Simulation summary

crystal; system; functional; remark; result
unsupported 6-cation-layer (001) slab cleaved from ferroelectric o-HfO2 (Pca21); polar axis c, with 2 × (OH⁻ added on the positive face and H⁺ added on the negative face) per 26 Å² cell, faces named by its polarization as cut; r2SCAN on r2SCAN+rVV10 geometries; "not checked against measurements; the film left that phase as it relaxed, and what it became depends on the search; rough, as the bare film leaves this phase"; ΔE_rxn per pair of charges added to the faces (clean-slab reference, H2O consumed, exothermic if negative) -2.091 eV
the reaction HF* → F* + H* on Ir(211) precovered with 14.6 F per nm²; 1.09 nm² cell; rev-vdW-DF2; "not checked against measurements; an adsorbed state may be short-lived; the layer rearranges into a higher form than its reference, and a lower one may exist; the layer has a lower arrangement that the search missed"; reaction energy for separately adsorbed reactants and products 1.05 eV
amorphous In-Ga oxide (In:Ga = 3:1); "O atom (bonded to 4 In; 3.49 Å from the defect) at interstitial H (charge -1; as H on metal; nearest metals In at 1.9 Å, In at 2.0 Å, Ga at 2.8 Å, Ga at 3.2 Å and In at 3.4 Å)"; HSE06 on r2SCAN geometries; "such values missed their lab check; a learned potential made the glass; usually not the lowest form at this charge"; C_Q (e²qQ/h) of ¹⁷O 1.97 MHz
α-cristobalite SiO2(101) terminated by 4.9 non-geminal single silanol groups per nm²; "reaction O-Hf(OEt)3* → O-HfH(OEt)2* + MeCH=O (β-hydride elimination; following O-H* + Hf(OEt)4 → O-Hf(OEt)3* + EtOH; the grafted Hf is bonded to one O and one OH of the surface), slab model with a 1.63 nm² lateral cell"; RPBE//r2SCAN+rVV10; "not checked against measurements; the saddle may be that of another motion"; "activation energy barrier (E_a) 1.87 eV; reverse reaction barrier relative to the adsorbed product state 0.19 eV; maximum uphill energy along the full pathway through desorption, from any state to any later one 2.00 eV"
zb-AlN:Gd with Gd on 25% of cation sites; zero pressure, one Al36Gd12N48 SQS; r2SCAN+rVV10; not checked against measurements; a-axis lattice constant 4.596 angstrom
Al(iPr-amd) adsorbed on Al-terminated θ-CuAl2(001); iPr-amd: N,N'-diisopropylacetamidinate; r2SCAN+rVV10//rev-vdW-DF2; the same calculation in rev-vdW-DF2 missed its lab check; formation energy ΔE_f with respect to solid aluminum and gaseous CH4, NH3 and H2 6.02 eV
the gas-phase dissociative electron attachment e⁻ + AcOH → CH2C(O)OH + H⁻; parent molecule: acetic acid; B2GP-PLYP-D3(BJ)//ωB97X-D3(BJ); not checked against measurements; E_th (thermochemical, 0 K) 3.60 eV
cubic diamond (C); Si_C center, neutral charge state, defect density 1×10²⁰ cm⁻³; HSE06 (partly with r2SCAN force constants) + T-matrix and Boltzmann transport; the same calculation in r2SCAN missed its lab check; "lattice thermal conductivity κ_L at 300 K for a boundary mean free path of 20 nm 65.3 W/(m·K); lattice thermal conductivity κ_L at 300 K for a boundary mean free path of 100 nm 188 W/(m·K); lattice thermal conductivity κ_L at 300 K for a boundary mean free path of 1000 nm 456 W/(m·K)"